Simulation summary

## B-type Y2O3, under biaxial strain of +3% in the (010) plane
DFT (r2SCAN) results
CBM effective mass: 1.12 mₑ

## Co2 Ir12 Ni1 in No. 87, under biaxial strain of +0.8% in the (001) plane
rMS-RPBEl results
D(E) averaged from about 0.4 eV below to about 0.4 eV above EF: 1.002 states/eV per atom
spin polarization around the Fermi energy: -0.68 %
highest spin magnetic moment among all atomic sites: 1.684 Bohr magnetons